Relaxed structures from a DFT study of In on Ag's site at the 1/2⟨110⟩ edge dislocation in Ag (Fm-3m)

They can include metastable forms and reference structures, such as a clean host or a free molecule. Learned potentials proposed many of the starting structures, and made any amorphous part.

The defect in the dipole's cell (Ag743In), relaxed in PBEsol with the first 506 atoms held:
744
Lattice="44.7243 0 0 0.0742 28.0606 2.4825 0 0 9.93" pbc="T T T"
Ag 2.851 1.278 0.74
Ag 17.828 1.309 0.727
Ag 5.831 1.37 0.713
Ag 8.823 1.406 0.7
Ag 11.834 1.407 0.698
Ag 14.84 1.382 0.706
Ag 21.371 8.113 0.733
Ag 38.652 0.923 0.821
Ag 41.619 1.02 0.801
Ag 44.594 1.149 0.772
Ag 2.205 8.219 0.763
Ag 18.615 8.267 0.823
Ag 4.942 8.344 0.886
Ag 15.89 8.344 0.969
Ag 7.666 8.354 1.034
Ag 10.408 8.318 1.119
Ag 13.159 8.323 1.093
Ag 7.291 3.689 1.427
Ag 10.323 3.689 1.405
Ag 13.361 3.683 1.412
Ag 16.388 3.652 1.448
Ag 1.283 3.509 1.516
Ag 19.396 3.549 1.497
Ag 4.277 3.631 1.471
Ag 28.517 10.221 1.529
Ag 31.339 10.193 1.513
Ag 34.165 10.188 1.512
Ag 36.99 10.206 1.524
Ag 39.812 10.262 1.542
Ag 37.128 3.201 1.586
Ag 40.073 3.27 1.574
Ag 43.03 3.377 1.551
Ag 25.702 10.288 1.553
Ag 22.903 10.407 1.585
Ag 42.62 10.367 1.566
Ag 0.684 10.513 1.605
Ag 20.121 10.562 1.635
Ag 39.712 17.345 1.584
Ag 3.462 10.659 1.667
Ag 6.243 10.733 1.748
Ag 17.342 10.686 1.708
Ag 42.49 17.479 1.653
Ag 0.55 17.631 1.697
Ag 3.353 17.748 1.724
Ag 6.171 17.817 1.743
Ag 14.646 17.824 1.748
Ag 17.464 17.769 1.726
Ag 9.02 10.729 1.817
Ag 11.79 10.718 1.832
Ag 14.562 10.723 1.789
Ag 8.997 17.844 1.758
Ag 11.822 17.844 1.761
Ag 8.808 5.973 2.09
Ag 11.844 5.965 2.076
Ag 14.892 5.957 2.115
Ag 17.975 5.896 2.209
Ag 5.738 5.956 2.161
Ag 41.464 5.625 2.344
Ag 23.972 5.651 2.331
Ag 44.409 5.737 2.311
Ag 21.005 5.773 2.288
Ag 2.676 5.865 2.253
Ag 29.819 5.511 2.363
Ag 32.726 5.492 2.366
Ag 35.631 5.503 2.367
Ag 38.542 5.545 2.361
Ag 26.904 5.562 2.354
Ag 35.565 12.558 2.35
Ag 38.371 12.588 2.378
Ag 41.173 12.672 2.41
Ag 43.964 12.809 2.443
Ag 7.437 27.154 2.445
Ag 10.408 27.176 2.444
Ag 13.383 27.163 2.445
Ag 2.026 12.96 2.481
Ag 18.78 12.996 2.5
Ag 4.818 13.067 2.527
Ag 40.976 19.775 2.482
Ag 40.269 26.726 2.541
Ag 43.249 26.849 2.509
Ag 1.503 26.981 2.479
Ag 4.472 27.089 2.455
Ag 16.354 27.112 2.452
Ag 7.614 13.105 2.576
Ag 10.404 13.104 2.605
Ag 13.193 13.098 2.594
Ag 15.985 13.076 2.55
Ag 43.745 19.926 2.555
Ag 1.839 20.052 2.575
Ag 4.688 20.14 2.578
Ag 7.549 20.188 2.581
Ag 10.413 20.203 2.584
Ag 13.275 20.193 2.583
Ag 16.134 20.155 2.579
Ag 1.36 1.215 3.238
Ag 4.34 1.331 3.207
Ag 7.325 1.394 3.187
Ag 10.328 1.41 3.181
Ag 13.339 1.399 3.183
Ag 16.335 1.353 3.197
Ag 31.307 7.837 3.17
Ag 34.17 7.833 3.171
Ag 25.595 7.933 3.179
Ag 28.447 7.867 3.174
Ag 37.033 7.854 3.174
Ag 39.893 7.911 3.177
Ag 22.768 8.042 3.195
Ag 42.737 8.008 3.181
Ag 0.821 8.142 3.21
Ag 39.749 14.986 3.238
Ag 40.134 0.966 3.295
Ag 43.105 1.082 3.269
Ag 19.987 8.192 3.252
Ag 3.578 8.291 3.299
Ag 42.539 15.107 3.282
Ag 0.601 15.26 3.319
Ag 17.251 8.322 3.375
Ag 6.304 8.363 3.445
Ag 3.395 15.386 3.351
Ag 17.415 15.407 3.36
Ag 6.198 15.457 3.383
Ag 9.004 15.478 3.409
Ag 11.808 15.476 3.415
Ag 14.612 15.46 3.395
Ag 0.195 22.325 3.434
Ag 3.134 22.431 3.405
Ag 6.052 22.502 3.391
Ag 8.961 22.537 3.387
Ag 11.866 22.54 3.388
Ag 14.774 22.515 3.392
Ag 14.527 8.338 3.522
Ag 41.941 22.197 3.485
Ag 9.034 8.334 3.572
Ag 11.785 8.315 3.603
Ag 5.781 3.67 3.93
Ag 8.806 3.692 3.894
Ag 11.843 3.686 3.887
Ag 14.876 3.675 3.91
Ag 41.549 3.32 4.047
Ag 44.516 3.442 4.017
Ag 20.892 3.481 4.002
Ag 2.778 3.575 3.977
Ag 17.894 3.609 3.955
Ag 27.108 10.249 4.022
Ag 29.928 10.204 4.002
Ag 32.752 10.188 3.993
Ag 35.578 10.193 3.999
Ag 38.402 10.228 4.015
Ag 24.3 10.341 4.05
Ag 41.218 10.309 4.035
Ag 35.658 3.181 4.069
Ag 38.599 3.23 4.064
Ag 44.016 10.436 4.065
Ag 21.511 10.482 4.09
Ag 2.073 10.59 4.115
Ag 41.101 17.405 4.104
Ag 18.733 10.634 4.151
Ag 4.852 10.708 4.189
Ag 15.952 10.715 4.233
Ag 43.88 17.557 4.16
Ag 1.949 17.695 4.195
Ag 4.76 17.789 4.216
Ag 7.584 17.835 4.234
Ag 10.41 17.846 4.244
Ag 13.234 17.837 4.239
Ag 16.056 17.802 4.22
Ag 43.327 24.556 4.23
Ag 1.575 24.684 4.197
Ag 4.529 24.784 4.176
Ag 7.472 24.844 4.168
Ag 16.298 24.805 4.175
Ag 10.412 24.866 4.168
Ag 13.353 24.854 4.169
Ag 7.633 10.738 4.27
Ag 10.406 10.721 4.314
Ag 13.175 10.72 4.3
Ag 40.337 24.427 4.273
Ag 16.433 5.937 4.64
Ag 7.278 5.972 4.6
Ag 10.327 5.968 4.559
Ag 13.363 5.963 4.571
Ag 19.499 5.839 4.736
Ag 4.199 5.92 4.693
Ag 28.363 5.532 4.842
Ag 31.273 5.498 4.847
Ag 34.178 5.494 4.849
Ag 37.086 5.52 4.848
Ag 25.441 5.602 4.827
Ag 40.001 5.581 4.837
Ag 22.495 5.708 4.795
Ag 42.932 5.678 4.812
Ag 1.173 5.801 4.769
Ag 36.968 12.568 4.845
Ag 39.773 12.623 4.877
Ag 42.57 12.736 4.909
Ag 0.633 12.886 4.944
Ag 39.609 19.711 4.902
Ag 2.988 27.04 4.948
Ag 5.954 27.127 4.931
Ag 14.869 27.143 4.93
Ag 17.839 27.069 4.942
Ag 8.922 27.17 4.926
Ag 11.896 27.174 4.927
Ag 20.174 12.93 4.96
Ag 3.421 13.022 4.986
Ag 17.383 13.045 5.007
Ag 6.216 13.094 5.035
Ag 42.354 19.851 5.01
Ag 38.779 26.68 5.037
Ag 41.759 26.784 5.008
Ag 44.739 26.916 4.976
Ag 9.01 13.107 5.078
Ag 11.798 13.101 5.087
Ag 14.588 13.092 5.058
Ag 0.425 19.994 5.052
Ag 3.261 20.101 5.06
Ag 6.118 20.168 5.062
Ag 8.981 20.199 5.065
Ag 11.844 20.201 5.067
Ag 14.705 20.178 5.064
Ag 44.594 1.149 5.736
Ag 2.851 1.278 5.705
Ag 17.828 1.309 5.692
Ag 5.831 1.37 5.678
Ag 8.823 1.406 5.665
Ag 11.834 1.407 5.663
Ag 14.84 1.382 5.671
Ag 29.877 7.848 5.654
Ag 32.739 7.832 5.652
Ag 35.602 7.84 5.655
Ag 27.019 7.895 5.659
Ag 38.464 7.878 5.658
Ag 24.177 7.982 5.667
Ag 41.318 7.954 5.66
Ag 21.371 8.113 5.698
Ag 44.147 8.07 5.673
Ag 2.206 8.219 5.728
Ag 38.352 14.95 5.695
Ag 41.145 15.039 5.744
Ag 38.651 0.923 5.786
Ag 41.619 1.02 5.766
Ag 18.615 8.267 5.788
Ag 43.932 15.184 5.784
Ag 1.997 15.329 5.818
Ag 4.796 15.429 5.849
Ag 18.814 15.36 5.824
Ag 4.942 8.344 5.851
Ag 15.89 8.344 5.934
Ag 16.013 15.44 5.86
Ag 7.601 15.472 5.88
Ag 10.407 15.479 5.898
Ag 13.21 15.471 5.89
Ag 43.437 22.262 5.939
Ag 1.668 22.382 5.9
Ag 4.594 22.471 5.879
Ag 7.507 22.523 5.871
Ag 10.414 22.542 5.87
Ag 13.32 22.531 5.872
Ag 16.231 22.489 5.879
Ag 7.666 8.354 5.999
Ag 40.428 22.137 6.005
Ag 10.408 8.318 6.084
Ag 13.159 8.323 6.058
Ag 4.277 3.631 6.436
Ag 7.291 3.689 6.392
Ag 10.324 3.689 6.37
Ag 13.361 3.683 6.378
Ag 16.388 3.652 6.413
Ag 40.073 3.27 6.54
Ag 43.03 3.377 6.516
Ag 1.283 3.509 6.481
Ag 19.396 3.549 6.462
Ag 28.517 10.221 6.494
Ag 31.34 10.193 6.478
Ag 34.165 10.188 6.477
Ag 36.99 10.206 6.489
Ag 25.702 10.289 6.518
Ag 39.812 10.262 6.507
Ag 42.62 10.367 6.531
Ag 39.712 17.345 6.549
Ag 37.128 3.201 6.55
Ag 22.903 10.407 6.55
Ag 0.684 10.512 6.57
Ag 20.121 10.562 6.6
Ag 3.462 10.659 6.632
Ag 42.49 17.479 6.618
Ag 8.942 24.859 6.65
Ag 6.243 10.733 6.713
Ag 17.343 10.687 6.673
Ag 0.55 17.631 6.662
Ag 3.353 17.748 6.689
Ag 6.171 17.817 6.708
Ag 8.997 17.844 6.723
Ag 11.822 17.844 6.725
Ag 14.646 17.824 6.713
Ag 17.464 17.769 6.691
Ag 41.834 24.489 6.733
Ag 0.092 24.622 6.695
Ag 3.054 24.738 6.667
Ag 6.001 24.819 6.653
Ag 14.825 24.834 6.654
Ag 11.883 24.864 6.651
Ag 9.02 10.73 6.781
Ag 11.79 10.718 6.797
Ag 14.563 10.723 6.754
Ag 11.843 5.965 7.041
Ag 5.738 5.956 7.126
Ag 8.807 5.973 7.055
Ag 14.893 5.957 7.08
Ag 2.676 5.865 7.218
Ag 17.974 5.896 7.174
Ag 29.819 5.511 7.328
Ag 32.726 5.492 7.331
Ag 35.631 5.503 7.332
Ag 38.542 5.546 7.326
Ag 26.904 5.562 7.319
Ag 41.464 5.625 7.309
Ag 23.972 5.651 7.296
Ag 44.409 5.737 7.276
Ag 21.005 5.773 7.252
Ag 35.565 12.558 7.314
Ag 38.371 12.589 7.343
Ag 41.173 12.673 7.375
Ag 43.964 12.809 7.408
Ag 2.026 12.96 7.446
Ag 40.976 19.775 7.447
Ag 1.503 26.981 7.444
Ag 4.472 27.089 7.42
Ag 16.354 27.112 7.416
Ag 7.437 27.154 7.41
Ag 10.408 27.176 7.409
Ag 13.383 27.163 7.411
Ag 18.78 12.996 7.465
Ag 4.818 13.067 7.492
Ag 7.614 13.105 7.541
Ag 15.985 13.076 7.515
Ag 43.745 19.926 7.52
Ag 1.839 20.052 7.54
Ag 4.688 20.14 7.543
Ag 7.549 20.188 7.546
Ag 10.413 20.203 7.549
Ag 13.275 20.193 7.548
Ag 16.134 20.155 7.544
Ag 40.269 26.726 7.506
Ag 43.249 26.849 7.474
Ag 10.404 13.104 7.57
Ag 13.192 13.098 7.559
Ag 10.327 1.41 8.146
Ag 13.339 1.398 8.148
Ag 31.307 7.837 8.135
Ag 34.17 7.833 8.136
Ag 25.595 7.933 8.144
Ag 28.447 7.867 8.139
Ag 37.033 7.854 8.139
Ag 39.893 7.911 8.141
Ag 42.737 8.008 8.146
Ag 43.105 1.082 8.234
Ag 1.36 1.215 8.203
Ag 4.34 1.331 8.172
Ag 7.325 1.394 8.152
Ag 16.335 1.353 8.162
Ag 22.768 8.043 8.16
Ag 0.821 8.142 8.175
Ag 19.987 8.192 8.217
Ag 39.749 14.986 8.203
Ag 42.539 15.107 8.247
Ag 40.134 0.966 8.26
Ag 3.578 8.291 8.264
Ag 17.251 8.322 8.34
Ag 0.601 15.26 8.284
Ag 3.395 15.386 8.316
Ag 17.414 15.407 8.325
Ag 6.198 15.457 8.348
Ag 6.304 8.363 8.41
Ag 9.004 15.478 8.374
Ag 11.808 15.476 8.38
Ag 14.612 15.46 8.36
Ag 41.941 22.198 8.45
Ag 0.196 22.325 8.399
Ag 3.134 22.43 8.37
Ag 6.052 22.502 8.356
Ag 8.961 22.537 8.352
Ag 11.866 22.54 8.353
Ag 14.774 22.515 8.357
Ag 9.034 8.333 8.537
Ag 14.527 8.338 8.487
Ag 11.785 8.315 8.568
Ag 2.778 3.575 8.942
Ag 17.894 3.609 8.92
Ag 5.782 3.67 8.895
Ag 8.805 3.692 8.86
Ag 11.843 3.686 8.852
Ag 14.877 3.675 8.874
Ag 35.658 3.181 9.034
Ag 38.599 3.23 9.029
Ag 41.55 3.319 9.012
Ag 44.516 3.442 8.982
Ag 20.893 3.481 8.967
Ag 27.108 10.249 8.987
Ag 29.928 10.204 8.967
Ag 32.752 10.188 8.958
Ag 35.578 10.193 8.964
Ag 38.402 10.228 8.98
Ag 24.3 10.341 9.015
Ag 41.218 10.309 9
Ag 44.016 10.436 9.03
Ag 21.51 10.483 9.055
Ag 2.073 10.59 9.08
Ag 18.732 10.634 9.116
Ag 41.101 17.405 9.068
Ag 43.88 17.557 9.124
Ag 4.529 24.783 9.141
Ag 7.472 24.844 9.133
Ag 16.298 24.805 9.14
Ag 10.413 24.866 9.133
Ag 13.353 24.854 9.134
Ag 4.852 10.708 9.154
Ag 7.633 10.737 9.235
Ag 15.952 10.715 9.198
Ag 1.949 17.695 9.159
Ag 4.761 17.789 9.18
Ag 7.584 17.835 9.198
Ag 10.41 17.847 9.208
Ag 13.234 17.837 9.203
Ag 16.056 17.802 9.184
Ag 40.337 24.427 9.238
Ag 43.327 24.556 9.195
Ag 1.575 24.684 9.162
Ag 10.405 10.721 9.279
Ag 13.175 10.721 9.265
Ag 10.328 5.968 9.524
Ag 13.363 5.963 9.535
Ag 16.434 5.937 9.606
Ag 7.278 5.973 9.566
Ag 1.173 5.801 9.734
Ag 19.5 5.839 9.701
Ag 4.199 5.92 9.658
Ag 28.363 5.532 9.807
Ag 31.273 5.498 9.812
Ag 34.178 5.494 9.814
Ag 37.086 5.52 9.813
Ag 25.441 5.602 9.792
Ag 40.001 5.581 9.802
Ag 22.495 5.708 9.76
Ag 42.932 5.678 9.777
Ag 36.968 12.568 9.81
Ag 39.773 12.623 9.842
Ag 42.57 12.736 9.874
Ag 0.633 12.886 9.909
Ag 20.174 12.93 9.925
Ag 39.609 19.711 9.866
Ag 44.739 26.916 9.94
Ag 2.988 27.04 9.912
Ag 5.954 27.127 9.895
Ag 14.869 27.143 9.894
Ag 17.839 27.069 9.906
Ag 8.921 27.17 9.89
Ag 11.896 27.174 9.892
Ag 3.421 13.022 9.951
Ag 17.383 13.045 9.972
Ag 6.216 13.094 10
Ag 9.01 13.106 10.043
Ag 14.588 13.092 10.023
Ag 42.354 19.851 9.974
Ag 0.425 19.994 10.016
Ag 3.261 20.101 10.024
Ag 6.118 20.168 10.026
Ag 8.981 20.199 10.029
Ag 11.844 20.201 10.031
Ag 14.705 20.178 10.028
Ag 38.779 26.68 10.001
Ag 41.759 26.784 9.972
Ag 11.798 13.101 10.052
Ag 29.877 7.848 10.619
Ag 32.739 7.832 10.617
Ag 35.602 7.84 10.62
Ag 27.019 7.895 10.624
Ag 38.464 7.878 10.623
Ag 24.177 7.982 10.632
Ag 41.318 7.954 10.625
Ag 44.147 8.07 10.638
Ag 38.352 14.95 10.66
Ag 41.145 15.039 10.708
Ag 43.932 15.184 10.748
Ag 1.997 15.329 10.782
Ag 4.796 15.429 10.813
Ag 16.014 15.439 10.824
Ag 18.814 15.36 10.788
Ag 7.601 15.472 10.844
Ag 4.595 22.471 10.843
Ag 7.507 22.523 10.835
Ag 10.414 22.542 10.834
Ag 13.32 22.531 10.836
Ag 16.231 22.489 10.843
Ag 10.406 15.479 10.862
Ag 13.21 15.471 10.854
Ag 43.437 22.262 10.903
Ag 1.668 22.382 10.864
Ag 40.428 22.137 10.969
Ag 3.054 24.739 11.631
Ag 6.002 24.819 11.617
Ag 14.825 24.834 11.618
Ag 8.943 24.859 11.614
Ag 11.883 24.864 11.615
Ag 41.834 24.489 11.697
Ag 0.092 24.622 11.659
Ag 26.77 0.945 0.809
Ag 29.737 0.881 0.819
Ag 32.714 0.862 0.825
Ag 35.688 0.873 0.828
Ag 23.794 1.056 0.79
Ag 20.811 1.189 0.76
Ag 22.385 3.414 1.538
Ag 28.305 3.216 1.58
Ag 31.246 3.175 1.584
Ag 34.188 3.172 1.586
Ag 25.354 3.295 1.565
Ag 25.831 17.364 1.59
Ag 23.053 17.515 1.653
Ag 20.268 17.665 1.695
Ag 30.034 19.688 2.212
Ag 32.779 19.714 2.153
Ag 35.524 19.687 2.209
Ag 32.761 12.555 2.339
Ag 38.248 19.674 2.346
Ag 27.154 12.607 2.387
Ag 29.958 12.566 2.354
Ag 24.356 12.705 2.422
Ag 27.295 19.673 2.356
Ag 21.567 12.853 2.457
Ag 24.565 19.804 2.487
Ag 28.276 26.665 2.547
Ag 25.284 26.761 2.527
Ag 22.301 26.89 2.499
Ag 19.324 27.017 2.471
Ag 21.798 19.961 2.551
Ag 18.98 20.079 2.571
Ag 31.285 26.637 2.566
Ag 34.295 26.629 2.573
Ag 37.29 26.65 2.564
Ag 19.318 1.254 3.226
Ag 28.582 14.944 3.195
Ag 31.373 14.932 3.155
Ag 34.162 14.926 3.153
Ag 36.954 14.931 3.188
Ag 25.788 15.009 3.245
Ag 28.253 0.905 3.298
Ag 31.223 0.864 3.304
Ag 34.201 0.863 3.31
Ag 37.171 0.892 3.309
Ag 25.285 0.993 3.283
Ag 22.304 1.121 3.259
Ag 22.999 15.145 3.287
Ag 20.211 15.298 3.324
Ag 20.622 22.359 3.427
Ag 17.689 22.455 3.402
Ag 23.592 22.234 3.475
Ag 26.626 22.113 3.577
Ag 38.898 22.091 3.568
Ag 29.781 22.069 3.689
Ag 32.797 22.067 3.684
Ag 35.826 22.058 3.653
Ag 32.772 17.312 3.922
Ag 23.873 3.349 4.035
Ag 27.223 17.324 4.034
Ag 30.001 17.308 3.955
Ag 35.543 17.298 3.95
Ag 38.322 17.308 4.025
Ag 26.831 3.249 4.056
Ag 29.776 3.189 4.064
Ag 32.716 3.168 4.067
Ag 24.443 17.435 4.108
Ag 21.664 17.595 4.159
Ag 18.869 17.723 4.194
Ag 22.214 24.595 4.22
Ag 19.248 24.717 4.191
Ag 34.311 24.346 4.347
Ag 28.231 24.364 4.305
Ag 31.281 24.355 4.347
Ag 37.332 24.351 4.319
Ag 25.204 24.462 4.261
Ag 31.402 19.713 4.649
Ag 34.154 19.705 4.65
Ag 31.359 12.56 4.826
Ag 34.163 12.553 4.824
Ag 28.663 19.686 4.756
Ag 36.887 19.671 4.755
Ag 25.754 12.65 4.888
Ag 28.556 12.583 4.852
Ag 22.961 12.776 4.922
Ag 25.936 19.732 4.909
Ag 23.19 19.887 5.01
Ag 20.394 20.025 5.046
Ag 29.775 26.64 5.037
Ag 26.783 26.701 5.017
Ag 23.793 26.821 4.996
Ag 20.811 26.956 4.967
Ag 17.559 20.122 5.058
Ag 32.79 26.63 5.054
Ag 35.796 26.634 5.054
Ag 32.768 14.928 5.631
Ag 35.557 14.926 5.649
Ag 20.812 1.188 5.725
Ag 29.979 14.936 5.654
Ag 27.185 14.969 5.704
Ag 24.392 15.07 5.75
Ag 26.77 0.944 5.775
Ag 29.737 0.879 5.785
Ag 32.71 0.858 5.788
Ag 35.686 0.872 5.793
Ag 23.797 1.053 5.753
Ag 21.606 15.225 5.788
Ag 22.099 22.298 5.928
Ag 19.152 22.411 5.895
Ag 25.098 22.168 5.99
Ag 28.197 22.083 6.101
Ag 37.36 22.066 6.098
Ag 31.283 22.068 6.166
Ag 34.308 22.062 6.155
Ag 31.389 17.31 6.412
Ag 34.158 17.306 6.411
Ag 28.305 3.216 6.543
Ag 31.246 3.175 6.547
Ag 25.354 3.296 6.529
Ag 22.386 3.413 6.503
Ag 28.614 17.308 6.474
Ag 36.932 17.295 6.466
Ag 34.187 3.17 6.55
Ag 25.831 17.368 6.556
Ag 23.055 17.517 6.618
Ag 20.268 17.664 6.66
Ag 23.708 24.526 6.719
Ag 20.73 24.659 6.687
Ag 17.771 24.766 6.664
Ag 32.793 24.348 6.83
Ag 35.823 24.343 6.82
Ag 26.714 24.402 6.755
Ag 29.748 24.35 6.801
Ag 38.838 24.379 6.779
Ag 32.778 19.715 7.116
Ag 30.031 19.695 7.168
Ag 35.523 19.687 7.174
Ag 29.958 12.567 7.319
Ag 32.761 12.554 7.304
Ag 27.303 19.689 7.311
Ag 38.248 19.674 7.311
Ag 27.154 12.609 7.352
Ag 24.356 12.705 7.387
Ag 21.567 12.853 7.422
Ag 24.571 19.809 7.449
Ag 19.324 27.016 7.436
Ag 21.798 19.96 7.516
Ag 18.981 20.079 7.536
Ag 31.276 26.629 7.527
Ag 34.292 26.627 7.538
Ag 37.289 26.65 7.53
Ag 28.276 26.663 7.511
Ag 25.291 26.755 7.489
Ag 22.304 26.887 7.464
Ag 31.375 14.93 8.12
Ag 34.163 14.925 8.117
Ag 25.284 0.996 8.248
Ag 22.305 1.12 8.223
Ag 19.32 1.254 8.19
Ag 28.583 14.944 8.16
Ag 36.954 14.931 8.153
Ag 25.787 15.009 8.21
Ag 28.253 0.909 8.263
Ag 31.223 0.867 8.268
Ag 34.2 0.861 8.273
Ag 37.17 0.892 8.273
Ag 22.997 15.144 8.252
Ag 20.211 15.298 8.289
Ag 23.587 22.233 8.434
Ag 20.622 22.358 8.391
Ag 17.689 22.454 8.367
Ag 26.607 22.114 8.496
Ag 38.899 22.091 8.534
Ag 29.757 22.069 8.603
Ag 32.796 22.066 8.645
Ag 35.828 22.058 8.616
Ag 30.004 17.303 8.918
Ag 32.775 17.311 8.886
Ag 35.544 17.297 8.915
Ag 29.776 3.191 9.03
Ag 32.717 3.169 9.032
Ag 26.831 3.251 9.021
Ag 23.872 3.351 9.001
Ag 27.222 17.322 8.997
Ag 38.322 17.308 8.99
Ag 24.44 17.433 9.071
Ag 21.663 17.595 9.124
Ag 18.868 17.722 9.159
Ag 25.203 24.462 9.218
Ag 22.216 24.594 9.184
Ag 19.248 24.716 9.156
Ag 31.273 24.349 9.301
Ag 34.308 24.344 9.311
Ag 28.223 24.372 9.252
Ag 37.332 24.351 9.284
Ag 31.403 19.712 9.61
Ag 34.153 19.706 9.615
Ag 28.665 19.668 9.713
Ag 36.887 19.671 9.72
Ag 28.556 12.581 9.816
Ag 31.36 12.558 9.79
Ag 34.163 12.553 9.788
Ag 25.754 12.648 9.852
Ag 22.961 12.775 9.886
Ag 25.931 19.726 9.869
Ag 20.812 26.955 9.931
Ag 23.19 19.888 9.973
Ag 20.394 20.025 10.011
Ag 17.559 20.122 10.022
Ag 29.774 26.641 10.006
Ag 32.784 26.626 10.016
Ag 35.793 26.633 10.018
Ag 26.781 26.705 9.986
Ag 23.796 26.821 9.959
Ag 29.98 14.932 10.619
Ag 32.768 14.929 10.596
Ag 35.558 14.925 10.614
Ag 27.184 14.964 10.668
Ag 24.391 15.069 10.715
Ag 21.605 15.224 10.753
Ag 25.069 22.167 10.95
Ag 22.096 22.299 10.894
Ag 19.152 22.411 10.859
In 28.202 22.086 11.068
Ag 31.309 22.067 11.129
Ag 34.311 22.062 11.12
Ag 37.36 22.065 11.064
Ag 28.614 17.3 11.437
Ag 31.389 17.31 11.377
Ag 34.158 17.306 11.376
Ag 36.932 17.294 11.432
Ag 17.771 24.766 11.629
Ag 26.693 24.413 11.732
Ag 38.837 24.379 11.744
Ag 23.705 24.529 11.687
Ag 20.729 24.66 11.651
Ag 35.822 24.344 11.783
Ag 29.775 24.362 11.783
Ag 32.797 24.352 11.797
